Crystal  System  Method  Remark  O 1s binding energy shift without final-state effects, relative to the O average in the defect-free film [eV]  Initial-state ΔBE(O 1s) vs. the same atom without the defect [eV]
amorphous InGaZnO₄ (a-InGaZnO₄)  O atom (bonded to 1 In and 2 Ga; 3.47 Å from the defect) at interstitial H (charge -1; as H on metal; nearest metals Zn at 1.7 Å, Zn at 1.7 Å, Ga at 2.8 Å, Zn at 3.4 Å and Ga at 3.5 Å)  r2SCAN  not checked against measurements; a learned potential made the glass; usually not the lowest form at this charge; includes a lasting rearrangement of the glass; without the cell's charged background, about 0.2 eV higher per unit of positive charge; with the core hole its sign may differ  -0.04  0.20